Computed values

| Crystal | Symmetry | System | Method | Remark | Result |
|---|---|---|---|---|---|
| the reaction Si2Cl6* → SiCl2SiCl3* + Cl* on Si-terminated IrSi(011) (axes b < a < c) precovered with 2.5 CH2CHCH2 per nm² | - | 1.57 nm² cell | optB88-vdW//rev-vdW-DF2 | the same calculation in rev-vdW-DF2 missed its lab check on clean surfaces' barriers; the barrier may be too high, as the path starts above the reactants' lowest state | activation energy (E$_{a}$) relative to the adsorbed reactant state 1.27 eV; transition-state energy relative to the gas-phase reactant 0.55 eV; coverage-induced shift of the transition-state energy from its clean-surface value, both relative to the gas phase 0.56 eV |
| hafnium(IV) oxide | Pca2$_{1}$ | Sr incorporated on the Hf sublattice next to C incorporated on the O sublattice, charge -1, at a 3-fold site of O, C1 symmetry, local vibrational mode: the 2nd highest of 2, an asymmetric Hf-C-Hf stretch | PBEsol at r2SCAN's lattice | its lab check passed, but had no case like this; may lie within the host's longitudinal optical band | harmonic vibrational frequency 778 1/cm |
| α-quartz SiO$_{2}$(0001) surface with 9.7 F atoms/nm² | - | etch step (*O)2SiF2 + HF(g) + H2O(g) → (*O)SiF3 + *OH + H2O(g) (HF breaking the Si-O back bond, with H2O as the proton's relay), 1.44 nm² cell | r2SCAN+rVV10 | not checked against measurements; a better way to the gas may need less; a state may be no true minimum | desorption energy of the gas-phase product 0.67 eV |
| polar orthorhombic (Pca21) Hf0.5Zr0.5O2 with Se on 3.12% of the anion sites | - | stress-free, one quasi-random Hf16Zr16O62Se2 cell, uniform polarization reversal with oxygen crossing the cation planes, through Pbcm | HSE06 on r2SCAN+rVV10 geometries | not checked against measurements | ferroelectric switching barrier 112.5 meV per formula unit |